Computed values

Formula	Space group	System	Method	Remark	Result
amorphous form of InGaZnO4	-	O atom (bonded to 1 In and 3 Zn; 3.98 Å from the defect) at an O vacancy (charge +2; the missing O was bonded to 2 In and 2 Zn; nearest metals Zn at 2.2 Å, In at 2.3 Å, In at 2.4 Å, Zn at 2.5 Å and Zn at 3.4 Å)	HSE06 on r²SCAN geometries	such values missed their lab check; a learned potential made the glass	NQCC C_Q for ¹⁷O 3.51 MHz
the gas-phase reaction MoO2HBr → MoO2 + HBr	-	-	ωB97M(2)//PBE0-D3(BJ)	not checked against measurements	reaction enthalpy change, ΔH_rxn (298 K) 323.4 kJ/mol
zinc-blende GaAs	F-43m	vacancy of As, charge +2, spin 1/2, about C3v symmetry, nucleus: Ga with 4 As at 2.45 to 2.48 Å, 3.82 Å from the atom with the most spin, mean of 3 alike	HSE06	this charge is never the stable one; the isotropic part lacks core polarization	isotropic hyperfine parameter a(⁶⁹Ga) 18.8 MHz; axial hyperfine coupling constant b of ⁶⁹Ga (with A∥ = a + 2b) 1.64 MHz
hydroxylated monoclinic HfO2(-111), with 2.3 terminal OH and 2.3 bridging OH per nm²	-	N atom (bonded to 2 C and Hf, and to Hf of the surface; one of 2 alike) of intact adsorbed Hf(NEtMe)4, coverage 0.76 per nm²	HSE06 ΔSCF on r²SCAN+rVV10 geometries	its lab check passed, but had no case like this	N 1s XPS binding energy referred to the vacuum level of the surface before adsorption and calibrated to a single measured peak 402.69 eV
substitutional I on the Se site in freestanding 2H-MoSe2 monolayer	-	-	dielectric-dependent range-separated hybrid r²SCAN	a further charge may be stable	ground-state charge for electron chemical potential at midgap 1 e; upper limit of the stable charge-state range 1 e; most negative thermodynamically stable charge -1 e
amorphous 3:1:2 indium-gallium-zinc oxide	-	Zn atom (neighbours O at 1.90, 1.91 and 2.04 Å; H at 1.68 Å; nearest metal Zn at 2.92 Å; 1.68 Å from the defect) at an O vacancy holding one H (charge -1; as H on metal; the missing O was bonded to 3 In and 1 Zn; nearest metals Zn at 1.7 Å, In at 2.1 Å, In at 2.4 Å, In at 2.5 Å and In at 3.5 Å)	HSE06 ΔSCF on r²SCAN geometries	not checked against measurements; a learned potential made the glass; it may ionize in a larger cell; metals trap two of the electrons, and in HSE06 such forms are almost never as stable as charge +1; without the cell's charged background, about 0.2 eV higher per unit of positive charge	Zn 2p XPS binding energy shift vs. the mean over Zn atoms in the defect-free film 0.21 eV
gaseous AlH(NH2)⁺	-	singlet, cation of: amidohydridoaluminium	ωB97X-D3(BJ)	-	Al–H interatomic distance (central atom to ligand) 1.543 Å; Al–N distance 1.712 Å; bond angle ∠(H–Al–N) 180 deg
amorphous SiO2 with 4.1 OH per nm²	-	reaction O-H* + RuO4 → O-RuO3(OH)* at a full inhibitor layer of benzotriazole (bound by benzotriazole + OH* → C6H4N3* + H2O; 2.1 per nm²), 1.45 nm² cell, gas at 10 Pa	transition-state theory on optB88-vdW//r²SCAN+rVV10	not checked against measurements; one patch of a glass that a learned potential made; the product can fall back, so it assumes a further step that takes 1 s; the slab has a lower form; with estimated vibrations	log10 of the site-normalised net rate (s⁻¹) at 150 °C, parallel reactions not considered -20.1; log10 of the site-normalised net rate (s⁻¹) at 250 °C, parallel reactions not considered -18.6; log10 of the site-normalised net rate (s⁻¹) at 350 °C, parallel reactions not considered -17.5
low-k organosilicate glass (SiCOH) with a 2:3 CH3:Si ratio (Si27C18O45H54 supercell)	-	reaction Si-O + H2 → Si-H + H-O of one molecule with one Si-O bond, reaction product for one scissile bond of 1.64 Å, chosen for a low-energy TS, Si under attack linked to 3 O and 1 C, leaving-group O linked to 2 Si at 127° to that bond	r²SCAN+rVV10	the glass is a bond-switching model	distance of the departing oxygen atom from the attacked silicon atom 3.66 Å; interatomic distance from the attacked Si center to the attacking H of the reacting molecule 1.48 Å; distance between the molecule's attacking and transferred hydrogen atoms 2.08 Å; distance d(O–H) between the leaving and transferred atoms 0.96 Å
CH2CH_ad → C2H2_ad + H_ad on RhSi(011) (MnP-type, Si-terminated, axes b < a < c)	-	-	r²SCAN+rVV10//rev-vdW-DF2	not checked against measurements	ΔE_rxn (species adsorbed separately) -0.02 eV
a-In-Zn-O (cation ratio In:Zn = 2:1)	-	H atom (of a hydroxyl; nearest O at 0.979 and 2.04 Å; its O has In at 2.19 Å (which has 5 O), In at 2.25 Å (6 O), In at 2.42 Å (6 O)) at an O vacancy holding two H (charge +2; as one H on metal and a hydroxyl; the missing O was bonded to 4 In; nearest metals In at 2.1 Å, In at 2.2 Å, In at 2.7 Å, In at 3.1 Å and In at 3.5 Å)	r2SCAN	such values missed their lab check, which had only other elements; a learned potential made the glass	C_Q(²H) 0.255 MHz; quadrupolar asymmetry 0.08
the reaction CF3C(O)O* → CF3* + CO2* on Rh(111)	-	-	rev-vdW-DF2	this method missed its lab check	intrinsic activation energy of the surface step, from the adsorbed reactant 1.83 eV
CH3C* → CH2C* + H* on Co/Si-terminated CoSi(100)	-	-	harmonic transition-state theory on RPBE//rev-vdW-DF2	-	log10(kf/s⁻¹) at 200 °C 4.6; log10(kf/s⁻¹) at 300 °C 5.9; log10(kf/s⁻¹) at 400 °C 6.9; log10 of the site-normalized backward rate constant in s⁻¹ at unit coverages, 300 °C 9.1
structural model 2 of the SiO2 film on Si3N4	-	Si atom (bonded to 4 O at 1.60 to 1.64 Å; 5.1 Å into the amorphous SiO2 from the interface) in a stack	r²SCAN ΔSCF on HSE06 geometries	atoms' shifts narrowly missed their lab check; one small model of the interface; the frozen core made Si's shifts 12% too large in test molecules; includes this model's interface dipole	ΔBE(Si 2p) vs. the amorphous Si3N4 interior mean 1.75 eV
bare W(110)	-	reaction HfCp(NMe2)3 → C11H22HfN3* + H* (by C-H scission; HfCp(NMe2)3 = (cyclopentadienyl)tris(dimethylamido)hafnium) at a full inhibitor layer of C6H6 (bound by C6H6 → C6H5* + ½ H2; 2.7 per nm²), 1.48 nm² cell, gas at 10 Pa	transition-state theory on optB88-vdW//r²SCAN+rVV10	not checked against measurements; with estimated vibrations	Arrhenius activation energy Ea with the adsorbed state as initial state, T = 250 °C 1.39 eV; log10 of the rate constant from the adsorbed state in s⁻¹ at 250 °C -5.2; log10 of the reactive sticking coefficient at 250 °C -15.2
reaction of Ge(OH)F2–OGe(OH)3 (model compound for GeO2) with HF and the H3O⁺ ion that cleaves the Ge–O linkage in water	-	associative route in 1 M pre-associated etchant with 3 extra explicit solvent waters	ωB97M-V/C-PCM//B3LYP-D4	this method missed its lab check	free energy of the product complex with respect to the isolated reactants at 25 °C 23.5 kJ/mol